At the r2SCAN+rVV10 level, CdGa2SnP4 (P-42m) shows a crystallographic density Dx of 4.56 g/cm^3, an energy above the convex hull of competing phases of 41 meV per atom and a cohesion energy of 3.43 eV per atom.

At the r²SCAN level, magnesium metaborate (I-4) shows a crystallographic density Dx of 3.16 g/cm^3, an energy above the convex hull of competing phases of 50 meV per atom and a cohesion energy of 6.35 eV per atom.

At the r2SCAN+rVV10 level, TiNb3Te3I5 (Cm) shows a crystallographic density Dx of 6.21 g/cm^3, an energy above the convex hull of competing phases of 24 meV per atom and a cohesion energy of 4.03 eV per atom.

At the HSE level, NaF3 (P-3c1) shows a calculated VBM–CBM gap of 4.07 eV.